Calculated properties

compound & symmetry & functional & magnetic moment [μB per atom] \\
\hline
TiTaS$_4$ & P312, No. 149 & r²SCAN+rVV10 & 0.00 \\
Rb4Ti4Si3O16 & R3m & r2SCAN meta-GGA & 0.00 \\